* monoclinic Mg4ZnSeTe4 in Cm: HSE06 calculated band gap 2.87 eV